Within GW (G₀W₀@r²SCAN), MgSeTe₃Zn₃ in Pmm2 is found to have a calculated E_gap of 2.61 eV.
The (100) face of Nb₂Si₂W in P4/mbm (9.8 Å slab) was studied in HSE12s, where its electronic density of states near the Fermi level (within about 0.2 eV) equals 0.426 states/eV per atom.
Phosphorus incorporated on the sulfur sublattice (PS) (next to 1 Mg and 3 Y) in CrMg₂S₈Y₃ in R3̄m (1 of 16 replaced) was studied in DFT-r2SCAN, where its net spin magnetic moment per cell equals 7 μB and its largest local spin magnetic moment μ_spin equals 2.971 μB.
Within r²SCAN+D3(BJ), Au₂Sb₂Sn in R3̄m is found to have a volume of 23.6 A^3/atom.
The (101) surface of BaMgPF in P4/nmm (7.8 Å film) was studied in HLE17, where its IP equals 5.16 eV.
Within DFT-HSE06, lithium incorporated on the copper sublattice (LiCu) (4-fold site) in AgAs₄Cu₃Sr₂ in C222 (1 of 9 replaced) is found to have an electronic density of states near the Fermi level (within about 0.4 eV) of 0.245 states/eV per atom.
Cu₉MgSn₂ in R3̄m was studied in SevenNet-0 (machine-learned potential), where its bulk modulus B0 equals 101 GPa.
Cu substituting for Zn in Ag4Zn in C2/m (1 in 7) was studied in PET-MAD-S 1.6 (machine-learned potential), where its energy of substitution equals 0.33 eV.